Within r²SCAN, the Au2Ta(0 1 0) surface in Cmcm is found to have a γ_surf of 1.4 J/m^2.